Computed values

At the DFT (PBE) level, Sb substituting for Se in YSeH (space group P-6m2) (1 in 8) (remark: doubtful: the moment doesn't fit the electron count, so bands are partly filled on this k-mesh) shows a total spin moment per cell of 0.778 μB and a maximum site-projected spin moment of 0.196 μB. According to DFT (PBEsol), a neutral As vacancy (site 3 of 4) in In2Al3As4Sb (space group R3m) (30-atom cell) (remark: doubtful: the moment doesn't fit the electron count, so bands are partly filled on this k-mesh) has a total spin moment per cell of 0.616 μB and a maximum site-projected spin moment of 0.060 μB. According to rev-vdW-DF2, Bi incorporated on the Mo sublattice (next to 6 Te) in ordered MoSe0.5Te1.5 (space group No. 156) (-2.25% (0001) epitaxial strain, dopant fraction 1/8) (remark: doubtful) has a total spin moment per cell of 0.315 μB and a maximum site-projected spin moment of 0.071 μB. According to r2SCAN meta-GGA, the neutral Sc self-interstitial in AlCOSc (space group No. 186) (32-atom host supercell) (remark: doubtful: the moment doesn't fit the electron count, so bands are partly filled on this k-mesh) has a total spin moment per cell of 1.172 μB and a maximum site-projected spin moment of 0.430 μB.